DFT results

Within r2SCAN on r2SCAN+rVV10 geometries, a surface Ir atom (bonded to 9 Ir, and to F of the adsorbate; 1.2 Å below the adsorbate-free surface's top heavy atom) beside reacted CF2 (split into CF (on Ir and O) and F (on Ir)) on (111) surface of iridium with 25% of its fcc hollows occupied by oxygen in a 2×2 superstructure (coverage 0.98 × 10¹⁴ cm⁻²) (remark: other products may be lower) is found to have a ground-state partial charge on Ir from Bader analysis of 0.31 e and a net Bader charge of the core-ionized iridium atom, core-hole charge included of 0.13 e.